Computed values

the reaction Zn(Me-amd)* → Zn* + Me-amd* on Ru(0001), Me-amd: N,N'-dimethylacetamidinate | harmonic transition-state theory on r²SCAN+rVV10//rev-vdW-DF2 (remark: the same calculation in rev-vdW-DF2 missed its lab check on barriers) | log10(k_f/s⁻¹) at 200 °C 11.8 | log10(k_f/s⁻¹) at 300 °C 11.9 | log10(k_f/s⁻¹) at 400 °C 12.0 | log10 of the reverse rate coefficient in s⁻¹ per surface site at 300 °C, for unit coverages of the reacting species 8.1
loss of one F atom from adsorbed PF2 to the Rh(211) surface, leaving PF* and F* | harmonic transition-state theory on rev-vdW-DF2 (remark: this method missed its lab check on barriers) | log10(k_f/s⁻¹) at 200 °C 8.8 | log10(k_f/s⁻¹) at 300 °C 9.5 | log10(k_f/s⁻¹) at 400 °C 10.0 | log10 of the reverse rate coefficient in s⁻¹ per surface site at 300 °C, for unit coverages of the reacting species 2.3
the reaction MoO2F2* → MoO2F* + F* on Mo(110) precovered with 10.7 H per nm², 1.12 nm² cell | harmonic transition-state theory on rev-vdW-DF2 (remark: this method missed its lab check on clean surfaces' barriers; may be too fast, as any rise to the separated fragments isn't counted) | log10(k_f/s⁻¹) at 200 °C 8.5 | log10(k_f/s⁻¹) at 300 °C 9.3 | log10(k_f/s⁻¹) at 400 °C 9.9 | log10(s_r) at 300 °C, with s_r the reactive sticking coefficient without blocking by the layer 0.0
reaction AlH2(a) → AlH(a) + H(a) on Al-terminated γ-TiAl(110) | harmonic transition-state theory on optB88-vdW//rev-vdW-DF2 (remark: the same calculation in rev-vdW-DF2 missed its lab check on barriers; no saddle was found on the path) | log10(k_f/s⁻¹) at 200 °C 13.0 | log10(k_f/s⁻¹) at 300 °C 13.1 | log10(k_f/s⁻¹) at 400 °C 13.1 | log10 of the reverse rate coefficient in s⁻¹ per surface site at 300 °C, for unit coverages of the reacting species 8.3
loss of one H atom from adsorbed CH4 to the Co(0001) surface, leaving CH3* and H* | harmonic transition-state theory on optB88-vdW//rev-vdW-DF2 (remark: the same calculation in rev-vdW-DF2 missed its lab check on barriers) | log10(k_f/s⁻¹) at 200 °C 2.0 | log10(k_f/s⁻¹) at 300 °C 3.6 | log10(k_f/s⁻¹) at 400 °C 4.7 | log10 of the reverse rate coefficient in s⁻¹ per surface site at 300 °C, for unit coverages of the reacting species 5.2 | log10 of the reactive uptake coefficient per gas-surface collision at T = 300 °C -7.5
reaction Nb(N(CH3)2)* → Nb(CH3NCH2)* + H* on Si-terminated NbSi2(10-12) | harmonic transition-state theory on r²SCAN+rVV10//rev-vdW-DF2 (remark: the same calculation in rev-vdW-DF2 missed its lab check on barriers; the barrier may be too low, as DFT didn't follow the whole path) | log10(k_f/s⁻¹) at 200 °C 2.3 | log10(k_f/s⁻¹) at 300 °C 4.1 | log10(k_f/s⁻¹) at 400 °C 5.4 | log10 of the reverse rate coefficient in s⁻¹ per surface site at 300 °C, for unit coverages of the reacting species 5.4
Co(tmeda)Cl2* + AlH3* → Co(tmeda)Cl* + AlH3Cl* on the Al/Co-terminated CoAl(110) surface, tmeda: tetramethylethylenediamine | harmonic transition-state theory on optB88-vdW//rev-vdW-DF2 (remark: the same calculation in rev-vdW-DF2 missed its lab check on barriers; only an estimate, as no saddle converged; further bonds break past the saddle) | 200 °C forward rate constant per site at unit coverages, log10(k/s⁻¹) 11.1 | 300 °C forward rate constant per site at unit coverages, log10(k/s⁻¹) 11.3 | 400 °C forward rate constant per site at unit coverages, log10(k/s⁻¹) 11.5 | log10 of the reverse rate coefficient in s⁻¹ per surface site at 300 °C, for unit coverages of the reacting species 4.7
loss of one Cl atom from adsorbed ZnCl2 to the Ir(111) surface, leaving ZnCl* and Cl* | harmonic transition-state theory on optB88-vdW//rev-vdW-DF2 (remark: the same calculation in rev-vdW-DF2 missed its lab check on barriers) | log10(k_f/s⁻¹) at 200 °C 12.0 | log10(k_f/s⁻¹) at 300 °C 12.2 | log10(k_f/s⁻¹) at 400 °C 12.4 | log10 of the reverse rate coefficient in s⁻¹ per surface site at 300 °C, for unit coverages of the reacting species 10.9 | log10 of the reactive uptake coefficient per gas-surface collision at T = 300 °C 0.0
Ta(CH3)3Cl2* + AlI3* -> Ta(CH3)3Cl* + AlClI3* on Al-terminated Al3Ta (110) | harmonic transition-state theory on rev-vdW-DF2 (remark: this method missed its lab check on barriers; an adsorbed state has a lower form, perhaps behind a barrier; no saddle was found on the path; further bonds break past the saddle) | 200 °C forward rate constant per site at unit coverages, log10(k/s⁻¹) 8.0 | 300 °C forward rate constant per site at unit coverages, log10(k/s⁻¹) 9.2 | 400 °C forward rate constant per site at unit coverages, log10(k/s⁻¹) 10.1
the reaction HCl* → Cl* + H* on Ni/Si-terminated NiSi(111) precovered with 2.6 Si per nm², 1.16 nm² cell | harmonic transition-state theory on r²SCAN+rVV10//rev-vdW-DF2 (remark: the same calculation in rev-vdW-DF2 missed its lab check on clean surfaces' barriers) | log10(k_f/s⁻¹) at 200 °C 10.3 | log10(k_f/s⁻¹) at 300 °C 10.5 | log10(k_f/s⁻¹) at 400 °C 10.7 | log10 of the reverse rate coefficient in s⁻¹ per surface site at 300 °C, for unit coverages of the reacting species -1.5 | log10 of the reactive uptake coefficient per gas-surface collision at T = 300 °C -1.4
CH3C(O)CC(CH3)O* → CH3CCC(CH3)O* + O* on Ru/Si-terminated RuSi(110) with the CsCl structure | harmonic transition-state theory on r²SCAN+rVV10//rev-vdW-DF2 (remark: the same calculation in rev-vdW-DF2 missed its lab check on barriers) | log10(k_f/s⁻¹) at 200 °C 3.2 | log10(k_f/s⁻¹) at 300 °C 4.8 | log10(k_f/s⁻¹) at 400 °C 5.9 | log10 of the reverse rate coefficient in s⁻¹ per surface site at 300 °C, for unit coverages of the reacting species 3.2
the reaction CH3C(O)CHO* + O* → CH3C(O)CO* + OH* on Cu(111) | harmonic transition-state theory on RPBE//rev-vdW-DF2 | 200 °C forward rate constant per site at unit coverages, log10(k/s⁻¹) 5.3 | 300 °C forward rate constant per site at unit coverages, log10(k/s⁻¹) 6.9 | 400 °C forward rate constant per site at unit coverages, log10(k/s⁻¹) 8.0 | log10 of the reverse rate coefficient in s⁻¹ per surface site at 300 °C, for unit coverages of the reacting species 3.4
step in which adsorbed AlI3 and adsorbed ScI3 react to give adsorbed AlI4 and adsorbed ScI2 on Al/Sc-terminated Al3Sc(111) | harmonic transition-state theory on RPBE//rev-vdW-DF2 (remark: the barrier may be too low, as DFT didn't follow the whole path; only an estimate, as no saddle converged) | 200 °C forward rate constant per site at unit coverages, log10(k/s⁻¹) -2.4 | 300 °C forward rate constant per site at unit coverages, log10(k/s⁻¹) 0.3 | 400 °C forward rate constant per site at unit coverages, log10(k/s⁻¹) 2.3
AlCl_ads → Al_ads + Cl_ads on the (110) surface of tungsten | harmonic transition-state theory on RPBE//rev-vdW-DF2 (remark: DFT didn't follow the whole path) | log10(k_f/s⁻¹) at 200 °C 3.4 | log10(k_f/s⁻¹) at 300 °C 4.9 | log10(k_f/s⁻¹) at 400 °C 6.0 | log10 of the reverse rate coefficient in s⁻¹ per surface site at 300 °C, for unit coverages of the reacting species 8.0 | log10 of the reactive uptake coefficient per gas-surface collision at T = 300 °C 0.0
reaction Ir(EtCp)(cod)* → Ir(cyclo[CCH2CH2CHCHCH2CH2CH])(EtCp)* + H* on Si-terminated IrSi(011) (axes b < a < c), cod: 1,5-cyclooctadiene | harmonic transition-state theory on rev-vdW-DF2 (remark: this method missed its lab check on barriers; the barrier may be too low, as DFT didn't follow the whole path; the barrier may be far too high, as the path may not begin at the reactant's lowest pose) | log10(k_f/s⁻¹) at 200 °C 10.3 | log10(k_f/s⁻¹) at 300 °C 10.8 | log10(k_f/s⁻¹) at 400 °C 11.1 | log10 of the reverse rate coefficient in s⁻¹ per surface site at 300 °C, for unit coverages of the reacting species 3.6 | log10 of the reactive uptake coefficient per gas-surface collision at T = 300 °C 0.0
elementary step Mo(NH)F3* → MoNF3* + H* on β-Mo2N(001) (Mo/N termination) | harmonic transition-state theory on rev-vdW-DF2 (remark: this method missed its lab check on barriers) | log10(k_f/s⁻¹) at 200 °C 3.0 | log10(k_f/s⁻¹) at 300 °C 4.7 | log10(k_f/s⁻¹) at 400 °C 6.0 | log10 of the reverse rate coefficient in s⁻¹ per surface site at 300 °C, for unit coverages of the reacting species 3.6
SiI* ⟶ I* + Si* dissociation on the Si-terminated (110) facet of Mo3Si | harmonic transition-state theory on optB88-vdW//rev-vdW-DF2 (remark: the same calculation in rev-vdW-DF2 missed its lab check on barriers; the saddle has no imaginary mode on a rigid slab; the saddle is mainly another motion than the bond's breaking) | log10(k_f/s⁻¹) at 200 °C 10.0 | log10(k_f/s⁻¹) at 300 °C 10.4 | log10(k_f/s⁻¹) at 400 °C 10.7 | log10 of the reverse rate coefficient in s⁻¹ per surface site at 300 °C, for unit coverages of the reacting species 7.0
loss of one H atom from adsorbed CH3CH2OH to the Ni(111) surface, leaving CH3CH2O* and H* | harmonic transition-state theory on RPBE//rev-vdW-DF2 | log10(k_f/s⁻¹) at 200 °C 4.5 | log10(k_f/s⁻¹) at 300 °C 6.0 | log10(k_f/s⁻¹) at 400 °C 7.0 | log10 of the reverse rate coefficient in s⁻¹ per surface site at 300 °C, for unit coverages of the reacting species 3.0 | log10 of the reactive uptake coefficient per gas-surface collision at T = 300 °C -11.4
CHOH_ad → HCO_ad + H_ad on TiSi2(021) (C49 phase, Si termination, axes b > c > a) | harmonic transition-state theory on RPBE//rev-vdW-DF2 | log10(k_f/s⁻¹) at 200 °C 10.9 | log10(k_f/s⁻¹) at 300 °C 11.3 | log10(k_f/s⁻¹) at 400 °C 11.6 | log10 of the reverse rate coefficient in s⁻¹ per surface site at 300 °C, for unit coverages of the reacting species 4.0
the reaction MoOCl4* + SiI3* → MoOCl3* + SiClI3* on Si-terminated tetragonal MoSi2(112) | harmonic transition-state theory on rev-vdW-DF2 (remark: this method missed its lab check on barriers; the surface itself rearranges; a much lower path may exist) | 200 °C forward rate constant per site at unit coverages, log10(k/s⁻¹) -4.4 | 300 °C forward rate constant per site at unit coverages, log10(k/s⁻¹) -1.5 | 400 °C forward rate constant per site at unit coverages, log10(k/s⁻¹) 0.6
the reaction SiHCl3* → SiHCl2* + Cl* on Si-terminated tetragonal WSi2(112) | harmonic transition-state theory on optB88-vdW//rev-vdW-DF2 (remark: the same calculation in rev-vdW-DF2 missed its lab check on barriers) | log10(k_f/s⁻¹) at 200 °C 6.1 | log10(k_f/s⁻¹) at 300 °C 7.1 | log10(k_f/s⁻¹) at 400 °C 7.9 | log10 of the reverse rate coefficient in s⁻¹ per surface site at 300 °C, for unit coverages of the reacting species -4.6 | log10 of the reactive uptake coefficient per gas-surface collision at T = 300 °C -4.8
the reaction NiI* → Ni* + I* on Si-terminated NiSi2(111) | harmonic transition-state theory on r²SCAN+rVV10//rev-vdW-DF2 (remark: the same calculation in rev-vdW-DF2 missed its lab check on barriers) | log10(k_f/s⁻¹) at 200 °C 6.0 | log10(k_f/s⁻¹) at 300 °C 7.0 | log10(k_f/s⁻¹) at 400 °C 7.8 | log10 of the reverse rate coefficient in s⁻¹ per surface site at 300 °C, for unit coverages of the reacting species 7.4